First-principles data

We ran DFT (PBEsol) on a (001)-oriented slab of TaRh (film thickness ca. 11 Å, {0001} surface in the underlying hexagonal setting) and found that its cell length a is 2.825 Å, its unit-cell parameter b is 4.816 Å, its mean distance to the closest neighbouring atom is 2.657 Å and its thickness t measured between outermost atomic centres is 9.055 Å. When LaScPd$_{10}$Ge$_4$ in C2/m, no. 12 is calculated with DFT (r2SCAN), the atomic volume is 17.1 Å3/atom. We ran r2SCAN+SOC on a germanium-for-tungsten substitution in orthorhombic WP$_2$ (on 1 of 12 sublattice sites) and found that its density of states within about 0.4 eV of the Fermi energy is 0.241 states/eV per atom. When a neutral tantalum vacancy in TiTaAl$_2$ in P4/mmm, no. 123 (supercell of 32 atoms) is calculated with r2SCAN+D3(BJ), the density of states within about 0.4 eV of the Fermi energy is 0.576 states/eV per atom. When the (100) facet of Pb$_3$SnSe$_4$ in I4/mmm, no. 139 (12.1 Å slab) is calculated with HISS, the ionization potential is 4.60 eV. We ran SevenNet-l3i5 (machine-learned potential) on a calcium-for-tantalum substitution in Ba$_2$LaTaO$_6$ in R$\bar{3}$, no. 148 (on 1 of 4 sublattice sites) and found that its substitutional energy is 7.99 eV. We ran DFT (PBEsol) on Au$_3$TaSeS$_3$ in R3m, no. 160 and found that its bulk modulus B$_0$ is 40 GPa. When Hf4AgPd3Cu4 in I4mm is calculated with optB86b-vdW, the density of states within about 0.4 eV of the Fermi energy is 0.423 states/eV per atom.